DFT results

[PBEsol] Sr2IrGaN (P4/mmm): lowest zone-center optical phonon frequency (negative if imaginary) = 23.96 1/cm